crystal  space group  functional  interstitial electron count per f.u.
La3Y2In3  Immm, No. 71  DFT (r2SCAN)  0.26
CaLaP  I4/mmm, No. 139  r²SCAN+rVV10  0.26
Sc13Ga2  P-1, No. 2  DFT (r2SCAN)  1.07
Y12Zn6Sn  Im-3, No. 204  DFT (r2SCAN)  0.98